Simulation summary

| formula | symmetry | system | theory | remark | result |
|---|---|---|---|---|---|
| monoclinic Ti4CN3 | C2/m, no. 12 | +1.5% biaxial strain in the (001) plane | r2SCAN | - | electronic density of states near the Fermi level (within about 0.2 eV) 0.370 states/eV per atom; strain energy 7.943 meV atom⁻¹; mean in-plane stress σ_∥ (positive = tensile) 8.873 GPa |
| hexagonal CaPb2 | P63/mmc, no. 194 | -1% biaxial strain in the (0001) plane | PBEsol | - | electronic density of states near the Fermi level (within about 0.2 eV) 0.456 states/eV per atom; strain energy 2.206 meV atom⁻¹; mean in-plane stress σ_∥ (positive = tensile) -1.201 GPa |
| tetragonal ZnGeSi2N4 | I-4, no. 82 | at 8 GPa | PBEsol | - | electronic density of states near the Fermi level (within about 0.2 eV) 0.101 states/eV per atom |
| YPbPS | P4/mmm | - | r2SCAN | - | electronic density of states near the Fermi level (within about 0.2 eV) 0.041 states/eV per atom |
| orthorhombic TaHfSi2 | Pmmn, no. 59 | on the lattice of ZrHfSi2 | PBE | - | electronic density of states near the Fermi level (within about 0.2 eV) 0.466 states/eV per atom |
| HfMo3N4 | P-3m1 | +6.75% shear strain between [1-100] and [0001] | PBE | - | electronic density of states near the Fermi level (within about 0.2 eV) 0.371 states/eV per atom |
| tetragonal MnFeCo | I4mm, no. 107 | -1% uniaxial strain along [100] | PBE | - | electronic density of states near the Fermi level (within about 0.2 eV) 1.165 states/eV per atom; average Fermi velocity 2.788 10⁵ m/s; spin polarization ratio near the Fermi energy 36.00 %; largest local spin magnetic moment μ_spin 2.357 Bohr magnetons |
| monoclinic Pt2Ir2GeSi3 | Pm, no. 6 | - | LAK | - | electronic density of states near the Fermi level (within about 0.2 eV) 0.122 states/eV per atom |
| trigonal PbGe5C2 | P3m1, no. 156 | at 16 GPa | PBEsol | doubtful: the k-mesh, or the interpolation on it, may be too coarse | electronic density of states near the Fermi level (within about 0.2 eV) 0.255 states/eV per atom |
| orthorhombic elemental selenium | Pmma, no. 51 | -1.5% biaxial strain in the (001) plane | r2SCAN+D4 | - | electronic density of states near the Fermi level (within about 0.2 eV) 0.396 states/eV per atom; average Fermi velocity 10.92 10⁵ m/s |
| cubic Si4GeC3 | P-43m, no. 215 | - | PBEsol | doubtful | electronic density of states near the Fermi level (within about 0.2 eV) 0.114 states/eV per atom |
| orthorhombic ZrTa3Si4 | Pmm2, no. 25 | at 1.5 GPa | RPBE | - | electronic density of states near the Fermi level (within about 0.2 eV) 0.430 states/eV per atom |
| body-centered cubic columbium | - | - | WC | - | electronic density of states near the Fermi level (within about 0.2 eV) 1.535 states/eV per atom; average Fermi velocity 5.582 10⁵ m/s |
| β-niobium subnitride | P-31m, no. 162 | -2.4% biaxial strain in the (0001) plane | WC | doubtful: the k-mesh, or the interpolation on it, may be too coarse | electronic density of states near the Fermi level (within about 0.2 eV) 0.365 states/eV per atom |
| tetragonal divanadium pentoxide | I4/mmm, no. 139 | at 1.5 GPa | rSCAN | - | electronic density of states near the Fermi level (within about 0.2 eV) 0.265 states/eV per atom |
| CuZr | Pm-3m | -1% uniaxial strain along [110] | PBE | - | electronic density of states near the Fermi level (within about 0.2 eV) 1.326 states/eV per atom; average Fermi velocity 3.053 10⁵ m/s |
| orthorhombic Re3B | Cmcm, no. 63 | at 10 GPa | LDA | - | electronic density of states near the Fermi level (within about 0.2 eV) 0.545 states/eV per atom |
| tetragonal Ba2CuTeSe6 | I4/m, no. 87 | at 1.5 GPa | LDA | - | electronic density of states near the Fermi level (within about 0.2 eV) 0.249 states/eV per atom |
| orthorhombic Pb2TiRuO6 | Pmm2, no. 25 | - | vdW-DF-cx | doubtful: the k-mesh, or the interpolation on it, may be too coarse | electronic density of states near the Fermi level (within about 0.2 eV) 0.390 states/eV per atom; spin polarization ratio near the Fermi energy 18.84 % |
| trigonal Ga2PSb | P3m1, no. 156 | - | PBE+D3(BJ) | - | electronic density of states near the Fermi level (within about 0.2 eV) 0.044 states/eV per atom |
| cubic YHfFe4 | F-43m, no. 216 | spins ferromagnetic | PBEsol | - | electronic density of states near the Fermi level (within about 0.2 eV) 0.729 states/eV per atom; spin polarization ratio near the Fermi energy 13.94 %; largest local spin magnetic moment μ_spin 1.761 Bohr magnetons |
| niobium(IV) sulfide | - | 2D form | PBE | - | electronic density of states near the Fermi level (within about 0.2 eV) 0.888 states/eV per atom |
| orthorhombic CdSn3O4 | Pmm2, no. 25 | - | LDA | doubtful | electronic density of states near the Fermi level (within about 0.2 eV) 0.113 states/eV per atom |
| tetragonal FeCoB2 | I-4m2, no. 119 | +1% uniaxial strain along [100] | PBEsol | - | electronic density of states near the Fermi level (within about 0.2 eV) 0.567 states/eV per atom; spin polarization ratio near the Fermi energy -44.05 %; largest local spin magnetic moment μ_spin 1.497 Bohr magnetons; strain energy 0.774 meV atom⁻¹; uniaxial stress (+ tensile, − compressive) 3.154 GPa |